DFT results

formula, system, theory, remark, stable charge state across the GaAs band gap [e]
Ga dangling bond (backed by two As and one O) with added F near the interface of Al2O3 on Ga-terminated GaAs(001), "0.7 Å into the GaAs from interface 1, the upper cation-terminated (001) face of GaAs against Al2O3", r²SCAN, one site in one model; shallow levels aren't counted; a lower structure may be missing; the passivant also bonds to other atoms, 0.00